{"compound": "OH-terminated amorphous HfO2 (6.7 OH nm⁻²)", "system": "surface Hf atom (bonded to 6 O, and to N of the adsorbate; 3.2 Å below the adsorbate-free surface's top heavy atom) beside intact adsorbed HNMe2, surface coverage 0.84 nm⁻²", "method": "r2SCAN+rVV10", "remark": "one small patch, and a learned potential made the glass", "shortest Hf-O bond distance [angstrom]": 2.02, "length of the longest hafnium–oxygen bond [angstrom]": 2.26, "length of the Hf-N bond to the adsorbed species [angstrom]": 2.43}